DFT results

At the transition-state theory on optB88-vdW//r²SCAN+rVV10 level, butanethiol adsorbed on dried amorphous SiO2, with strained, exposed Si and 1.4 free OH per nm² (1.45 nm² cell, gas at 10 Pa) (remark: not checked against measurements; one patch of a glass that a learned potential made; the slab has a lower form) shows a base-10 logarithm of the equilibrium fractional coverage of the intact adsorbate at 250 °C, without reactions of -2.0.